Calculated properties

4H-silicon carbide in P63mc, Cl-for-C substitution paired with a Ti-for-Si substitution (Cl_C–Ti_Si), 4H polytype, charge 0, spin 1/2, on the quasi-cubic site of C and the quasi-cubic site of Si, about Cs symmetry, nucleus: Ti with 4 C at 1.96 to 2.39 Å, 1 Cl at 2.41 Å and 1 Si at 2.64 Å, part of the defect and with the most spin
functional: PBEsol on HSE06 geometries
remark: not checked against measurements; the ground state is unsure
CQ(⁴⁷Ti): 55.9 MHz

anatase titania in I41/amd, Cr-for-Ti substitution (Cr_Ti), charge 0, spin 1, about C2v symmetry, nucleus: Ti with 6 O at 1.94 to 1.98 Å, 3.75 Å from the atom with the most spin, mean of 2 alike
functional: DFT-HSE06
remark: not checked against measurements
CQ(⁴⁷Ti): 8.97 MHz
EFG asymmetry (Vxx − Vyy)/Vzz: 0.06

o-hafnium dioxide in Pca21, C-for-O substitution paired with a Ti-for-Hf substitution (C_O–Ti_Hf), charge -1, spin 1/2, on the O site with 3 Hf at a mean 2.10 Å, about C1 symmetry, nucleus: Ti with 1 C at 1.89 Å and 6 O at 2.07 to 2.38 Å, part of the defect, 1.89 Å from the atom with the most spin
functional: DD-PBE0 on HSE06 geometries
remark: not checked against measurements; this charge is never the stable one; the electron may be partly the host's own
CQ(⁴⁷Ti): -52.6 MHz

periclase (magnesia), Ti-for-Mg substitution (Ti_Mg), charge 0, spin 1, about C2h symmetry, nucleus: Ti with 6 O at 2.14 to 2.19 Å, part of the defect and with the most spin
functional: PBEsol on HSE06 geometries
remark: not checked against measurements
CQ(⁴⁷Ti): -37.7 MHz